* Ga$_2$V$_4$O$_{11}$ (space group P-1): r²SCAN+U mass per unit volume 5.08 g/cc, ΔE vs. competing phases 28 meV per atom
* Hf$_3$SnO$_8$ (space group P1), spin-restricted: DFT-r2SCAN mass per unit volume 9.29 g/cc, E$_{coh}$ 7.04 eV per atom